DFT results

A neutral Ga vacancy (next to 6 Ga) in Ga13C2 in R-3m (30-atom cell) was studied in DFT (PBEsol), where its mean outward shift of the defect site's first shell of neighbours equals -0.295 Å and its largest shift of a host atom equals 0.727 Å.

A neutral Si vacancy defect (site 2 of 2) in CdZnSi2O6 in R3 (40-atom host supercell) was studied in DFT (PBEsol), where its mean outward shift of the defect site's first shell of neighbours equals 0.204 Å and its largest shift of a host atom equals 0.374 Å.

A neutral Ti vacancy defect in HfTiSi4 in Amm2 (30-atom host supercell) was studied in DFT (PBEsol), where its mean outward shift of the defect site's first shell of neighbours equals -0.092 Å and its largest shift of a host atom equals 0.159 Å.

A neutral Ti vacancy defect (site 2 of 2) in HfTiSi3Ge in Cm (24-atom host supercell) was studied in r2SCAN meta-GGA, where its mean outward shift of the defect site's first shell of neighbours equals -0.073 Å and its largest shift of a host atom equals 0.106 Å.